## bare W(110), WF6 adsorbed on a full inhibitor layer of bis(dimethylamino)dimethylsilane (bound by SiMe2(NMe2)2 → SiC4H12N* + C2H6N*; 1.3 per nm²), 1.48 nm² cell, gas at 10 Pa
transition-state theory on optB88-vdW//r2SCAN+rVV10 results
remark: not checked against measurements; the inhibitors move aside, over an unknown barrier; with estimated vibrations
log10 of the equilibrium fractional coverage by the intact molecule, ignoring reactions (400 °C): -9.6

## clean TiN (100) facet, reaction [C4H9S]* + TiI4 → I* + [C4H9S]TiI3 at a full inhibitor layer of butanethiol (bound by BuSH → C4H9S* + ½ H2; 5.6 per nm²), lateral cell area: 1.78 nm²
rev-vdW-DF2//r2SCAN+rVV10 results
remark: not checked against measurements; its electronic state is in doubt; the reference layer relaxed to a lower form; the top may be a constrained point on the way into the layer
transition-state energy (relative to the separated reactants): 3.76 eV

## amorphous HfO$_{2}$ surface with an OH density of 6.7 nm⁻², reaction HfCl4 → HfCl3* + Cl* at a full inhibitor layer of dichlorodimethylsilane (bound by SiMe2Cl2 + H* → SiC2H6Cl* + HCl; 3.3 per nm²), less one molecule per cell,, lateral cell area: 1.19 nm²
rev-vdW-DF2//r2SCAN+rVV10 results
remark: not checked against measurements; one patch of a glass that a learned potential made
reaction energy (from the separated reactants to the adsorbed products): -0.60 eV

## methylated amorphous SiO$_{2}$ with 2.8 Si-CH$_{3}$/nm² and 1.4 OH/nm² (model of SiOCH), reaction O-H* + SiH(NMe2)3 → O-SiH(NMe2)2* + HNMe2 (SiH(NMe2)3 = tris(dimethylamino)silane) at a full inhibitor layer of (dimethylamino)trimethylsilane (bound by SiMe3(NMe2) + H* → SiC3H9* + C2H7N; 0.7 per nm²), supercell area 1.45 nm², p$_{gas}$ = 10 Pa
transition-state theory on optB88-vdW//r2SCAN+rVV10 results
remark: not checked against measurements; one patch of a glass that a learned potential made; the slab may have a lower form; with estimated vibrations
log10 of the rate constant of the reaction from the adsorbed state in s⁻¹ (250 °C): -9.2

## bare Ru(0001), bis(hexafluoroacetylacetonato)copper adsorbed, 1.57 nm² cell
transition-state theory on r2SCAN+rVV10 results
remark: crowded by its periodic images; the adsorbed molecule has a nearly broken bond
Arrhenius activation energy of molecular desorption (250 °C): 5.60 eV
log10 of the prefactor of molecular desorption in s⁻¹ (250 °C): 21.7
log10 of the rate constant of molecular desorption in s⁻¹ (150 °C): -45.1
log10 of the rate constant of molecular desorption in s⁻¹ (250 °C): -32.3
log10 of the rate constant of molecular desorption in s⁻¹ (350 °C): -23.6
log10 of the rate constant of molecular desorption in s⁻¹ (450 °C): -17.4

## bare Cu(111) surface, reaction Ru(chd)(CO)3 → Ru(CO)3* + chd* (Ru(chd)(CO)3 = tricarbonyl(1,3-cyclohexadiene)ruthenium) at a full inhibitor layer of aniline (bound by aniline → C6H6N* + ½ H2; 5.4 per nm²), lateral cell area: 1.48 nm²
optB88-vdW//r2SCAN+rVV10 results
remark: not checked against measurements; a surface atom is drawn up, over an unknown barrier; from a constrained structure, not a true saddle
transition-state energy (relative to the separated reactants): 2.51 eV
activation barrier (from the adsorbed state): 3.10 eV
shift of the transition-state energy by the inhibitor (inhibited less uninhibited surface, each at its best site): 3.13 eV